Simulation summary

r²SCAN+rVV10 gives MgHg7SSe7 (space group P3m1) (lattice fixed to that of MgCd7SSe7) a calculated energy gap of 0.00 eV.